DFT results

crystal & symmetry & system & theory & theoretical band gap [eV] \\
\hline
Zr$_4$GeC$_2$As(11$\bar{2}$0) surface & P$\bar{6}$m2, no. 187 & slab thickness = 8.4 Å & hybrid DFT (HSE06) & 0.0 \\